Calculated properties

At the DFT (r2SCAN) level, Pt₃Mg (space group #139) shows a Re(ε) at 633 nm of -6.9 and an imaginary part of the dielectric function at 633 nm of 28.
At the DFT (r2SCAN) level, GaMnHf₂ (space group #123) shows a Re(ε) at 633 nm of 15 and an imaginary part of the dielectric function at 633 nm of 30.
At the DFT (r2SCAN) level, ZrLaGe₃ (space group #194) shows a Re(ε) at 633 nm of 9.4 and an imaginary part of the dielectric function at 633 nm of 22.
At the DFT (r2SCAN) level, NbFeP (space group Pnma) shows a Re(ε) at 633 nm of 6.9 and an imaginary part of the dielectric function at 633 nm of 31.
At the DFT (r2SCAN) level, AlTa₅ (space group #65) shows a Re(ε) at 633 nm of -1.7 and an imaginary part of the dielectric function at 633 nm of 27.
According to DFT (r2SCAN), Zr₂Hf₂Mg (space group #15) has a Re(ε) at 633 nm of 0.49 and an imaginary part of the dielectric function at 633 nm of 24.
At the DFT (r2SCAN) level, Y3Rh2Sn3 (space group P-62m) shows a Re(ε) at 633 nm of -2.4 and an imaginary part of the dielectric function at 633 nm of 16.
At the DFT (r2SCAN) level, NiMgGe (space group #139) shows a Re(ε) at 633 nm of -1.8 and an imaginary part of the dielectric function at 633 nm of 13.
At the DFT (r2SCAN) level, PuIn (space group P4/mmm) shows a Re(ε) at 633 nm of -2.7 and an imaginary part of the dielectric function at 633 nm of 23.
According to DFT (r2SCAN), Mo3Zn3N (space group Fd-3m) has a Re(ε) at 633 nm of 15 and an imaginary part of the dielectric function at 633 nm of 29.
At the DFT (r2SCAN) level, PtNiCaGe₂ (space group #119) shows a Re(ε) at 633 nm of -2.7 and an imaginary part of the dielectric function at 633 nm of 9.2.
At the DFT (r2SCAN) level, AgRh₂La₂ (space group #127) shows a Re(ε) at 633 nm of -0.57 and an imaginary part of the dielectric function at 633 nm of 25.
At the DFT (r2SCAN) level, SrIrSn2 (space group Cmcm) shows a Re(ε) at 633 nm of 2.3 and an imaginary part of the dielectric function at 633 nm of 14.
At the DFT (r2SCAN) level, Ag₅YLa₄ (space group #123) shows a Re(ε) at 633 nm of -3.7 and an imaginary part of the dielectric function at 633 nm of 10.
At the DFT (r2SCAN) level, Mg₂EuSi₂ (space group #139) shows a Re(ε) at 633 nm of 7.8 and an imaginary part of the dielectric function at 633 nm of 15.
At the DFT (r2SCAN) level, AlZn₄Sr₂Ge₃ (space group #115) shows a Re(ε) at 633 nm of 10 and an imaginary part of the dielectric function at 633 nm of 21.
According to DFT (r2SCAN), Ga₈CoDy₂ (space group #123) has a Re(ε) at 633 nm of -4.4 and an imaginary part of the dielectric function at 633 nm of 33.
According to DFT (r2SCAN), GaIrCoTi (space group #216) has a Re(ε) at 633 nm of 15 and an imaginary part of the dielectric function at 633 nm of 14.
At the DFT (r2SCAN) level, Pt₄Zr₃Si₄ (space group #71) shows a Re(ε) at 633 nm of 6.9 and an imaginary part of the dielectric function at 633 nm of 18.
According to DFT (r2SCAN), Al₆Ga₂Zr (space group #12) has a Re(ε) at 633 nm of -11 and an imaginary part of the dielectric function at 633 nm of 49.
According to r²SCAN+rVV10, orthorhombic black phosphorus has a Re(ε) at 633 nm of 15 and an imaginary part of the dielectric function at 633 nm of 3.1.
At the r²SCAN+rVV10 level, Y6SiTe3S2 (space group C2/m) shows a Re(ε) at 633 nm of 2.7 and an imaginary part of the dielectric function at 633 nm of 9.0.
At the DFT (r2SCAN) level, Pd₂RhZr (space group #123) shows a Re(ε) at 633 nm of 26 and an imaginary part of the dielectric function at 633 nm of 31.
At the DFT (r2SCAN) level, ScTiAg4Al2 (space group P4/mmm) shows a Re(ε) at 633 nm of 4.3 and an imaginary part of the dielectric function at 633 nm of 13.
At the DFT (r2SCAN) level, CaAgAuIn (space group F-43m) shows a Re(ε) at 633 nm of -20 and an imaginary part of the dielectric function at 633 nm of 8.8.
At the DFT (r2SCAN) level, Sn₄Rh₅Sr₂ (space group #69) shows a Re(ε) at 633 nm of -2.5 and an imaginary part of the dielectric function at 633 nm of 13.
According to DFT (r2SCAN), GaLa₂CaO (space group #123) has a Re(ε) at 633 nm of -3.0 and an imaginary part of the dielectric function at 633 nm of 18.
According to DFT (r2SCAN), Al₂ZnPd₂Sc (space group #164) has a Re(ε) at 633 nm of -9.1 and an imaginary part of the dielectric function at 633 nm of 14.
According to DFT (r2SCAN), Al₃CuNb₃Si₂ (space group #189) has a Re(ε) at 633 nm of 0.57 and an imaginary part of the dielectric function at 633 nm of 29.
At the DFT (r2SCAN) level, Au₁₂Pd₅La₂ (space group #166) shows a Re(ε) at 633 nm of -1.8 and an imaginary part of the dielectric function at 633 nm of 19.
At the DFT (r2SCAN) level, Pd2SnGe (space group P21/m) shows a Re(ε) at 633 nm of -3.8 and an imaginary part of the dielectric function at 633 nm of 23.
According to DFT (r2SCAN), Al₂Ga₂Zn (space group #72) has a Re(ε) at 633 nm of -33 and an imaginary part of the dielectric function at 633 nm of 38.